{"formula": "CdCaI4", "sg": "No. 12", "xc": "PBEsol+D3", "remark": "without LO-TO splitting", "highest-frequency Γ mode without LO–TO splitting [cm^-1]": 220}
{"formula": "As2SeTe2", "sg": "No. 166", "xc": "PBE+D3(BJ)", "remark": "doubtful: the gap is so narrow that the bands may be inverted", "conduction-band effective mass [m_e]": 0.06}
{"formula": "Cd2SeTe", "sg": "No. 187", "xc": "PBE", "N(E) within ~0.2 eV of E_F [states/eV per atom]": 0.156, "mean Fermi speed [10⁵ m/s]": 3.706}
{"formula": "RuTiPb2O6", "sg": "No. 25", "case": "-0.8% isotropic strain within the (001) plane", "xc": "PBE", "volume per atom [Å3/atom]": 13}